reaction CH3N(CH2)CHCHN(CH2)CH2(a) → CH3N(CH)CHCHN(CH2)CH2(a) + H(a) on δ-Ni2Si(100), Ni termination, b < a < c axis convention / optB88-vdW//rev-vdW-DF2 (remark: not checked against measurements) / energy change of the surface reaction, each species adsorbed on its own 0.53 eV
wurtzite AlN doped with 8.33% In on the cation sites, with the dopants aligned in continuous columns along the c axis, supercell of Al44In4N48, σ_ij = 0 for all components / DFT-PBEsol / piezoelectrically stiffened longitudinal sound velocity along the c axis 10.03 km/s
the gas-phase dissociative ionization e⁻ + Mo(O)H2 → Mo(O)H + H⁺ + 2 e⁻ / r2SCAN-D4//ωB97X-D3(BJ) (remark: not checked against measurements) / thermochemical threshold at 0 K 16.50 eV
Rh_i in amorphous Ni60Nb40, geometry-optimized from the largest cavities, site average / DFT-r2SCAN (remark: a learned potential made the glass) / Bader partial charge of rhodium at rest, not at the saddle point -0.97 e / Bader volume of Rh at rest 16.9 Å3 / on-site magnetic moment of rhodium in its relaxed configuration 0.0 μB / relaxed NN distance around Rh 2.43 Å
monoclinic Al8Mo3 in C2/m, C in an interstitial position, cell_angle_beta 101 / PBEsol + defect scattering theory (remark: not checked against measurements; only the initial slope, as a whole at.% may add far less; may not be converged with the cell's size) / direction-averaged residual resistivity per atomic percent in the dilute limit 3560 μΩ cm per at.%
B-doped wurtzite GaN with B on 16.7% of cation sites, cell and ions relaxed to zero stress, single Ga40B8N48 SQS cell / DFT-PBEsol (remark: not checked against measurements) / lattice parameter a 3.074 Å / c-axis lattice parameter 5.044 Å
rutile O2Sn in P4_2/mnm, interstitial O, q = +1, point group C1, approximately C2 / HSE06 at r2SCAN's lattice / O-O bond distance at the defect site 1.298 Å
freestanding Hf0.5Zr0.5O2 membrane with (110) faces and 6 cation layers, derived from the tetragonal P42/nmc polymorph, indexed on a 3.6 × 3.6 × 5.2 Å cell, Hf and Zr in alternate planes, 1×2 cell, bare, held to its symmetry / PBEsol on r2SCAN+rVV10 geometries (remark: not checked against measurements; keeps its phase only while its symmetry is held) / surface energy γ (mean of both faces) 1.74 J m⁻² / relative energy with the bulk monoclinic (P21/c) phase set to zero 580.1 meV per cation / abs. face-to-face vacuum-level offset 0.00 eV
unpassivated, adsorbate-free p(2x2) Si(100) with asymmetric surface dimers, B2H6 adsorbed, 1.18 nm² supercell / transition-state theory on HSE06-D3(BJ)//r2SCAN+rVV10 (remark: not checked against measurements) / activation energy for molecular desorption from the Arrhenius equation at 250 °C 0.42 eV / log10 of the molecular desorption rate constant in s⁻¹ at 150 °C 10.4 / log10 of the molecular desorption rate constant in s⁻¹ at 250 °C 11.4 / log10 of the molecular desorption rate constant in s⁻¹ at 350 °C 12.0 / log10 of the molecular desorption rate constant in s⁻¹ at 450 °C 12.5
polar orthorhombic (Pca21) ZrO2 with Ge on 6.25% of the cation sites, (111) film, +2% biaxial strain, Zr30Ge2O64 SQS cell, single domain, axis 1 = long axis, axis 3 ∥ P (fluorite reference) / DFT-PBEsol (remark: not checked against measurements) / elastic stiffness coefficient c44 (Voigt notation) 69 GPa / elastic stiffness coefficient c55 (Voigt notation) 22 GPa / elastic stiffness coefficient c66 (Voigt notation) 74 GPa
AsGa, vacancy on the As sublattice, charge 0, spin 1/2, about Cs symmetry, nucleus: As with 4 Ga at 2.44 to 2.48 Å, 2.48 Å from the atom with the most spin, mean of 2 alike / DFT-HSE06 (remark: this charge is never the stable one) / atomic spin population (Voronoi partitioning) 0.060 electrons / N_s↑ − N_s↓ in the atom's PAW sphere 0.006 electrons / local p-channel spin population (PAW-sphere projection) 0.024 electrons / d-orbital spin population in the atom's PAW sphere 0.002 electrons
amorphous InGaZnO4 of low density (4.75 g/cm³), O atom (bonded to 2 Ga and 1 Zn at 1.80 to 2.01 Å), defect-free, quenched sample 4 / DFT-r2SCAN (remark: such values missed their lab check; a learned potential made the glass) / ¹⁷O QCC (C_Q) 3.90 MHz / electric-field-gradient (EFG) asymmetry η 0.81